DFT results

Within r2SCAN, hexagonal LuScO3 (lutetium scandate) in P63cm, no. 185 is found to have a bulk elastic modulus of 168 GPa.

Within r²SCAN+rVV10, rhombohedral Y2Se3 (yttrium(III) selenide) in R-3c, no. 167 is found to have a theoretical Eg of 2.4 eV.

orthorhombic MnFe5B3 in Cmcm, no. 63 was studied in r2SCAN, where its V/N equals 9 Å3/atom.

Within an optimally tuned hybrid with spin-orbit coupling, tetragonal BaO (barium oxide) in I4/m, no. 87 is found to have a theoretical Eg of 3.5 eV. In the lab, BaO (rocksalt, Fm-3m) shows a band gap of 4.0 eV.

Within r2SCAN, the (11-21) face of hexagonal NbNiSi in P-62m, no. 189 (without spin polarization) is found to have an E_surf of 2.2 J/m2.

Within r²SCAN+rVV10, monoclinic MgMoF8 in P2/c, no. 13 is found to have a magnetic moment of 0.0 Bohr magnetons per atom.

Within r²SCAN+U, trigonal Cu2Ni2O5 in P-3m1, no. 164 is found to have a V/N of 10 Å3/atom.

VMn3C in Pm-3m was studied in r2SCAN, where its crystallographic density Dx equals 6.11 g/cc, its E_compound − E_competing phases equals 168 meV per atom, its cohesive energy of the solid equals 4.48 eV per atom and its density of states at the Fermi energy equals 0.65 per eV per atom.